Computed values

With DFT (LDA), we obtain for a film with its surfaces parallel to the (010) planes of TiGe2 (about 11 Å thick, with Al for the outermost Ge) a DOS near E_F (about ±0.2 eV) of 0.696 states/eV per atom.
With DFT-PBEsol, we obtain for a (11-20)-oriented WC-type NbN surface (4.4 Å film) a DOS near E_F (about ±0.2 eV) of 0.904 states/eV per atom.
Calculations on a (010)-oriented NiGe surface [Pmmn] (10.1 Å film) with DFT-r2SCAN yield a DOS near E_F (about ±0.2 eV) of 0.391 states/eV per atom.
With PBE+D3(BJ), we obtain for Pt3SSe5 [Cm] a DOS near E_F (about ±0.2 eV) of 0.208 states/eV per atom.
Calculations on a (10-10)-oriented ZrTaN2 surface [P-3m1] (10.4 Å film) with optB88-vdW yield a DOS near E_F (about ±0.2 eV) of 0.473 states/eV per atom.
Calculations on Co2AsI [P-6m2] with BLYP yield a DOS near E_F (about ±0.2 eV) of 0.819 states/eV per atom and an average electron speed at the Fermi level of 2.856 10⁵ m/s.
Calculations on a (010)-oriented PdCuSn2 surface [Pnnm] (10.6 Å film) with DFT-PBEsol (remark: doubtful) yield a DOS near E_F (about ±0.2 eV) of 0.507 states/eV per atom.
Calculations on Ba2CuO3 [Immm] with PBE+D3(BJ) yield a DOS near E_F (about ±0.2 eV) of 0.114 states/eV per atom.
Calculations on a (100) film of W2MoSi6 (about 12 Å thick ({112} on the underlying tetragonal axes), with As for the outermost Si) with RPBE yield a DOS near E_F (about ±0.2 eV) of 0.415 states/eV per atom.
Calculations on a film with its surfaces parallel to the (101) planes of Al2Cu (about 10 Å thick, with Pt for the outermost Cu) with PW91 (remark: doubtful) yield a DOS near E_F (about ±0.2 eV) of 0.359 states/eV per atom.
With DFT (LDA), we obtain for a (001)-oriented TiGeSi surface [C2/c] (4.4 Å film) a DOS near E_F (about ±0.2 eV) of 0.721 states/eV per atom.
Calculations on WAs2 [C2/m] with DFT-PBEsol yield a DOS near E_F (about ±0.2 eV) of 0.413 states/eV per atom.